{"formula": "Ga5P2As2Sb", "sg": "I-4m2, no. 119", "xc": "DFT-PBE", "formation energy [eV/atom]": -0.3}
{"formula": "BVCSn", "sg": "R3m, no. 160", "xc": "DFT (LDA)", "formation energy [eV/atom]": 0.3}
{"formula": "CrNi4", "sg": "I4/m, no. 87", "xc": "PBE+D2", "remark": "doubtful: it includes the strain energy of another functional's geometry", "formation energy [eV/atom]": 0.0}
{"formula": "RuMnO4", "sg": "Cmmm", "xc": "DFT-PBE", "remark": "doubtful", "formation energy [eV/atom]": -1.3}
{"formula": "YInGaP3", "sg": "C2/m, no. 12", "xc": "LAK", "remark": "doubtful: it includes the strain energy of another functional's geometry", "formation energy [eV/atom]": -0.4}
{"formula": "antiperovskite Sr3SnO", "sg": "Pm-3m", "xc": "WC", "formation energy [eV/atom]": -1.8}
{"formula": "InAlSb2", "sg": "Ima2, no. 46", "xc": "PET-MAD-S 1.6 (machine-learned potential)", "formation energy [eV/atom]": -0.2}
{"formula": "SnSi3Ge4", "sg": "Pmm2, no. 25", "xc": "DFT-PBE", "remark": "doubtful: it includes the strain energy of another functional's geometry", "formation energy [eV/atom]": 0.1}
{"formula": "AlBSb2", "sg": "Pmma, no. 51", "xc": "MACE-MPA-0 (machine-learned potential)", "remark": "doubtful: it includes the strain energy of another functional's geometry", "formation energy [eV/atom]": 0.6}
{"formula": "SnGeSe4", "sg": "Cmmm", "xc": "MACE-MPA-0 (machine-learned potential)", "remark": "doubtful: it relaxed to a cell whose proportions differ from the given one's by over 8%", "formation energy [eV/atom]": 0.0}
{"formula": "B2 ZnPd", "sg": "Pm-3m", "xc": "DFT-r2SCAN", "formation energy [eV/atom]": -0.6}
{"formula": "In3Al2N2Sb3", "sg": "Imm2, no. 44", "xc": "DFT-PBE", "formation energy [eV/atom]": 0.1}